DFT results

According to PBE+U, Ba3SrV2O9 (No. 194) has a lattice constant a of 5.899 Å and a lattice constant c of 15.61 Å. At the EAM (force field) level, NiAl9 (No. 187) (remark: without LO-TO splitting) shows a top optical phonon of 291 cm-1.